{"formula": "BiCaFZn", "sg": "P4/nmm, No. 129", "case": "(1 0 0) facet, 4.2 Å film", "xc": "r2SCAN meta-GGA", "CBM depth below vacuum [eV]": 2.71}
{"formula": "LaH3", "sg": "Fm-3m", "case": "(110) surface, 7.9 Å film", "xc": "DFT-LDA", "remark": "doubtful: it includes the strain energy of another functional's geometry", "specific surface energy [J m-2]": 0.93}
{"formula": "CaGaGeH", "sg": "P3m1, No. 156", "case": "(11-20) facet, 10.4 Å film", "xc": "LAK", "VBM depth below vacuum [eV]": 4.31}
{"formula": "CoFe", "sg": "Pm-3m", "case": "(110) surface, 7.7 Å film", "xc": "GGA-PBEsol", "remark": "doubtful: the cells may differ in a second way, such as a distortion that only some of them made, so their differences needn't come from the stated change", "density of states within about 0.2 eV of the Fermi energy [states/eV per atom]": 2.844}